Ta on Hf's site in HfO2 (Pca21) (net spin 1 μB at charge -2 and 0 μB at charge -3, in a metastable form at charge -3) was studied in r2SCAN + one-dimensional multiphonon theory with HSE06 coupling (remark: one charge is never the lowest (negative U); such values missed their lab check badly, and real capture can be far faster), where its σ<sub>n</sub>(T = 300 K) for direct multiphonon capture of an electron at a defect of charge -2 equals 3e-20 cm².

Sb on N's site in β-Si3N4 (P63/m) (on the N site with 3 Si neighbours at a mean 1.74 Å, net spin 0 μB at charge -2 and 1 μB at charge -3) was studied in HSE06 + one-dimensional multiphonon theory (remark: it has rearranged away from the named sites; one charge is never the lowest (negative U); the repulsion is overstated; depends on where the coupling is taken; such values missed their lab check badly, and real capture can be far faster), where its σ<sub>n</sub>(T = 300 K) for direct multiphonon capture of an electron at a defect of charge -2 equals 7.6e-20 cm², its σ<sub>n</sub>(T = 150 K) for direct multiphonon capture of an electron at a defect of charge -2 equals 1.9e-21 cm², its σ<sub>n</sub>(T = 450 K) for direct multiphonon capture of an electron at a defect of charge -2 equals 4.2e-19 cm², its direct multiphonon rate coefficient for electron capture at T = 300 K into the defect with initial charge q = -2 equals 1e-12 cm³/s and its activation energy of the electron capture cross-section near 300 K, charge state -2 equals 0.12 eV.

Within DD-r2SCAN + one-dimensional multiphonon theory with HSE06 coupling, the Cd<sub>Ga</sub>–v<sub>N</sub> complex in wurtzite gallium mononitride (P6<sub>3</sub>mc, hexagonal) (net spin 0 μB at charge +2 and 1 μB at charge +1) (remark: one charge is never the lowest (negative U); other routes probably dominate; such values missed their lab check badly, and real capture can be far faster) is found to have a direct MPE hole capture cross section at 300 K (initial charge +1) of 8.8e-19 cm².

Interstitial W in 4H-SiC (P63mc) (net spin 1 μB at charge +1 and 0 μB at charge 0) was studied in HISS + one-dimensional multiphonon theory with HSE06 coupling (remark: other routes probably dominate; such values missed their lab check badly, and real capture can be far faster), where its σ<sub>n</sub>(T = 300 K) for direct multiphonon capture of an electron at a defect of charge +1 equals 7e-19 cm².

Within r2SCAN + one-dimensional multiphonon theory with HSE06 coupling, a Zn<sub>In</sub> center in monoclinic indium gallium zinc oxide (P2/m, monoclinic) (with its cations ordered, on the In site with 6 O neighbours at a mean 2.19 Å, net spin 1 μB at charge 0 and 0 μB at charge -1, in a metastable form at charge -1) (remark: other routes probably dominate; such values missed their lab check badly, and real capture can be far faster) is found to have a σ<sub>n</sub>(T = 300 K) for direct multiphonon capture of an electron at a defect of charge 0 of 4.9e-23 cm².

An Ag<sub>Ga</sub> center in beta-gallium sesquioxide (on the Ga site with 6 O neighbours at a mean 2.00 Å, net spin 1 μB at charge +1 and 2 μB at charge 0) was studied in HSE06 + one-dimensional multiphonon theory (remark: other routes probably dominate; depends on where the coupling is taken; such values missed their lab check badly, and real capture can be far faster), where its σ<sub>n</sub>(T = 300 K) for direct multiphonon capture of an electron at a defect of charge +1 equals 5.5e-23 cm², its σ<sub>n</sub>(T = 150 K) for direct multiphonon capture of an electron at a defect of charge +1 equals 7.2e-24 cm², its σ<sub>n</sub>(T = 450 K) for direct multiphonon capture of an electron at a defect of charge +1 equals 7.2e-22 cm², its direct multiphonon rate coefficient for electron capture at T = 300 K into the defect with initial charge q = +1 equals 1.2e-15 cm³/s and its activation energy of the electron capture cross-section near 300 K, charge state +1 equals 0.14 eV.

A v<sub>O</sub> center in monoclinic zirconium(IV) oxide (P2<sub>1</sub>/c, monoclinic) (on the O site with 4 Zr neighbours at a mean 2.21 Å, net spin 0 μB at charge 0 and 1 μB at charge -1) was studied in r2SCAN + one-dimensional multiphonon theory with HSE06 coupling (remark: from an extrapolated curve; near or past the s-wave limit, so it only shows fast capture; such values missed their lab check badly, and real capture can be far faster), where its σ<sub>n</sub>(T = 300 K) for direct multiphonon capture of an electron at a defect of charge 0 equals 1.3e-16 cm².

An Ir<sub>i</sub> center in alpha-aluminum(III) oxide (net spin 0 μB at charge -1 and 1 μB at charge -2) was studied in HSE06 + one-dimensional multiphonon theory (remark: the same atoms are lower as another defect; one vibration describes it poorly; such values missed their lab check badly, and real capture can be far faster), where its σ<sub>n</sub>(T = 300 K) for direct multiphonon capture of an electron at a defect of charge -1 equals 6.1e-24 cm², its σ<sub>n</sub>(T = 450 K) for direct multiphonon capture of an electron at a defect of charge -1 equals 4.8e-21 cm² and its direct multiphonon rate coefficient for electron capture at T = 300 K into the defect with initial charge q = -1 equals 1.1e-16 cm³/s.

Within r2SCAN + one-dimensional multiphonon theory with HSE06 coupling, a Hf<sub>i</sub> center in diamond cubic elemental silicon (Fd-3m, cubic) (net spin 3 μB at charge +1 and 2 μB at charge 0) (remark: the spin is unsure; from an extrapolated curve; other routes probably dominate; such values missed their lab check badly, and real capture can be far faster) is found to have a σ<sub>n</sub>(T = 300 K) for direct multiphonon capture of an electron at a defect of charge +1 of 2e-14 cm².